We ran r2SCAN+rVV10 on NiPdSi4 in P4/mmm (remark: doubtful: it includes the strain energy of another functional's geometry) and found that its alloy formation enthalpy from the Fm-3m parent compounds NiSi2 and PdSi2 is 14.54 meV per atom.